Simulation summary

DFT-r2SCAN gives Ar-doped Σ5 (310)[001] symmetric tilt grain boundary of bcc Mo (solute concentration at the boundary of 1 atom/0.78 nm²) (remark: this method missed its lab check) a segregation energy at the most stable site, relative to a substitutional site in bulk Mo (negative = favorable segregation) of -1.83 eV. r2SCAN on r2SCAN+rVV10 geometries predicts that an S atom (in C2H5S; bonded to C, and to 3 La of the surface) of reacted EtSH (split into C2H5S (on La) and H (on O)) on bare hexagonal La₂O₃(0001) surface (adsorption density 0.83 nm⁻²) (remark: other products may be lower) has a ground-state partial charge on S from Bader analysis of -0.72 e.